First-principles data

Compound & Space group & System & experimental value & Functional & Remark & Result \\
\hline
face-centered cubic palladium & - & at a pressure of 6 GPa & - & LDA & - & density of states within about 0.2 eV of the Fermi level 2.127 states/eV per atom; mean Fermi velocity 3.015 10⁵ m/s \\
MnYC & #129 & - & - & PBEsol & - & density 5.962 g/cm³; mean distance to the nearest neighbour 2.223 Å; lattice constant a 3.290 Å; lattice constant c 8.019 Å; mean distance from the C site to its 4 nearest neighbours 2.009 Å \\
Bi$_2$Au$_3$ & #164 & - & - & SevenNet-0 (machine-learned potential) & without LO-TO splitting & top optical phonon 106 cm-1 \\
Ru6Ir & P-3m1 & +1.6% biaxial strain in the (10-10) plane, other dimensions held & - & r²SCAN & - & density of states within about 0.4 eV of the Fermi level 0.862 states/eV per atom; energy relative to the unstrained cell 16.83 meV/atom; mean in-plane stress, positive in tension 12.23 GPa \\
BaSrRu2O6 & Imm2 & +2% biaxial strain in the (001) plane & - & WC & - & density of states within about 0.2 eV of the Fermi level 0.501 states/eV per atom; spin polarisation near the Fermi level -10.56 %; largest spin moment on one atom 1.086 μB \\
WSSe & - & two-dimensional structure, in-plane ε$_{xx}$ = ε$_{yy}$ = +1% & - & PBE & without LO-TO splitting & top optical phonon 404 cm-1 \\
ordered Sc$_{0.5}$In$_{0.5}$N & #123 & [110] axis strained by -3%, remaining dimensions unchanged & - & HSEsol & - & calculated smallest direct gap 2.164 eV \\
copper pyroarsenate & #12 & - & Cu2As2O7 (monoclinic): density 4.67 g/cm³ & PBEsol & not the ground state & density 4.727 g/cm³; mean distance to the nearest neighbour 1.731 Å; lattice constant a 7.281 Å; lattice constant b 8.229 Å; lattice constant c 4.917 Å; β of the conventional cell 111.9 ° \\
WSTe & R3m & - & - & vdW-DF-cx & - & volume 21.3 Å³/atom \\
Al$_2$ScBiO$_6$ & #121 & - & - & LDA & - & calculated band gap 2.69 eV \\
NbLi$_7$O$_6$ & #146 & -1% isotropic strain within the (0001) plane & - & PBEsol & - & hole mass (harmonic mean over directions) 1.201 m_e; energy relative to the unstrained cell 1.041 meV/atom; mean in-plane stress, positive in tension -1.861 GPa \\
LiAsSe$_2$ & #8 & - & - & MACE-MPA-0+D3(BJ) (machine-learned potential) & without LO-TO splitting & top optical phonon 269 cm-1 \\